Calculated properties

[r2SCAN] MgZn5S3Te3 [Pm], neutral Zn_Te (site 1 of 3), 24-atom cell, from the pure elements: ΔEf = 3.4 eV
[r2SCAN+D3(BJ)-ATM] Cd5MgS5Se (10-10) [P31m], 12.4 Å film (remark: doubtful: it includes the strain energy of another functional's geometry): surface energy = 0.5 J/m^2
[PBE] GeSi3C3Sn [R3m], neutral Si vacancy (site 3 of 3), 32-atom cell: density of states N(E) averaged over approximately EF ± 0.4 eV = 0.141 states/eV per atom
[PBE+rVV10L] W3MoSTe7 [Pm] (remark: doubtful: it includes the strain energy of another functional's geometry): ΔHf = -0.1 eV/atom
[PBE] CrAlB3 (010) [Cm], 8.8 Å film (remark: doubtful): computed energy band gap = 0.0 eV
[LDA] HfSi2N4 [Pm], neutral N vacancy (site 8 of 8), 28-atom cell (remark: doubtful): net μ_spin per cell = 0.492 Bohr magnetons, maximum local spin moment = 0.057 Bohr magnetons
[PBE] La3LuO6 [P3m1], (11-20) surface, 3.9 Å film: electron affinity (EA) = 1.5 eV
[PBE] LiPbOI [C2/m], (010) surface, 6.1 Å film: mean nearest-neighbor separation = 2.146 angstrom, geometric slab thickness excluding atomic radii = 5.296 angstrom, shortest interatomic distance = 1.793 angstrom